DFT results

When unstrained LaS (NaCl type, Fm-3m) is measured, the resistivity is 30 μΩ cm. When unstrained LaS (cubic, Fm-3m) is measured, the resistivity is 25 μΩ cm. We ran r2SCAN meta-GGA on rock-salt LaS [Fm-3m] (-2.4% biaxial strain in the (001) plane, other dimensions held) and found that its lowest optical phonon at the zone centre (negative if imaginary) is 258.9 cm⁻¹, its resistivity from phonons at 300 K (in the basal plane) is 14.42 μΩ cm, its resistivity from phonons at 300 K (along c) is 17.20 μΩ cm, its electron-phonon coupling constant λ is 0.411 and its electrons' mean free path at 300 K is 7.591 nm.

When BaMg2As2 [P-3m1] (on the lattice of BaMg2Sb2) is calculated with PBE+D3(BJ), the mean electron mass is 0.09 m_e.